Task: estimate the ωB97M-V//ωB97X-D3(BJ) result for the gas-phase DEA pathway of Ta(OH)$_{3}$ with Ta(OH)$_{2}$⁻ as the ionic fragment and OH as the neutral fragment (remark: not checked against measurements).
Answer: E$_{th}$ (thermochemical, 0 K) 4.86 eV

Task: estimate the ωB97M-V//ωB97X-D3(BJ) result for the gas-phase dissociative ionization e⁻ + SiMeI2 → SiMeI + I⁺ + 2 e⁻ (remark: not checked against measurements).
Answer: E$_{th}$ (thermochemical, 0 K) 12.08 eV

Task: estimate the B2GP-PLYP-D3(BJ)//ωB97X-D3(BJ) result for CdCl(g) + e⁻ → Cd(g) + Cl⁻(g) (remark: not checked against measurements).
Answer: E$_{th}$ (thermochemical, 0 K) -1.67 eV

Q: What does B2GP-PLYP-D3(BJ)//ωB97X-D3(BJ) give for the gas-phase dissociative ionization e⁻ + IrOI → IrO⁺ + I + 2 e⁻ (remark: not checked against measurements; a ground state's spin is unsure)?
A: The E$_{th}$ (thermochemical, 0 K) is 12.35 eV.